According to DD-r²SCAN, the complex formed by substitutional La on the Hf site and substitutional W on the Hf site in baddeleyite-type hafnium(IV) oxide (global-minimum configuration found for each charge state) (remark: the supercell may bias an open shell's anisotropy; not checked against measurements) has a lowest eigenvalue of the elastic dipole tensor in charge state 0 (positive for lattice expansion) of 6.7 eV, an intermediate eigenvalue of the elastic dipole tensor in charge state 0 (positive for lattice expansion) of 14.0 eV and a maximum eigenvalue of the elastic dipole tensor Pij for q = 0 (positive = expansive) of 16.8 eV. According to DD-PBE0 on HSE06 geometries, the complex formed by a substitutional Ga dopant and an interstitial Cr atom in diamond cubic elemental silicon (charge +1, spin 2, about Cs symmetry, nucleus: Si with 4 Si at 2.33 to 2.36 Å, 4.88 Å from the atom with the most spin) has a ∫(ρ↑ − ρ↓) dV over the atom's Voronoi cell of 0.023 electrons. According to r²SCAN on HSE06 geometries, substitutional Ag on the Hf site in hafnium zirconate [Pc, no. 7] (polar orthorhombic phase, Hf and Zr in alternate (001) planes, charge -2, spin 1/2, about C1 symmetry, nucleus: O with 2 Zr at 2.12 to 2.19 Å, 1 Hf at 2.19 Å and 1 Ag at 2.21 Å, 2.21 Å from the atom with the most spin) has a ∫(ρ↑ − ρ↓) dV over the atom's Voronoi cell of 0.097 electrons. At the r²SCAN+rVV10 level, the etch step (*O)3SiCl + HF(g) + NH3(g) → (*O)2SiClF + *OH + NH3(g) (HF breaking the Si-O back bond, with NH3 as the proton's relay) on (101) surface of α-cristobalite SiO2 with 4.9 chlorine atoms per square nanometer (cell area 1.63 nm²) (remark: this method missed its lab check on barriers) shows an intrinsic activation barrier (referenced to the adsorbed reactants) of 0.66 eV, a ΔETS vs. isolated reactants of -0.40 eV and a reverse activation energy relative to the adsorbed products of 0.20 eV.